DFT results

We ran ωB97M-V/SMD//B3LYP-D4 with no outer waters on aqueous-phase [Mn(H₂PO₄)(H₂O)₅]+ (octahedral, sextet, ligand bound by 1 phosphoryl O, protonated at phosphoryl O ×2; ligand, in any protonation state: phosphate) and found that its partial charge on Mn from IAO population analysis is 1.46 e, its sum of IAO partial charges over the atoms of the H₂PO₄ ligand is -0.78 e, its average H2O ligand charge (IAO) is 0.06 e, its most positive H atomic charge (IAO) is 0.437 e and its Mn spin population is 4.80.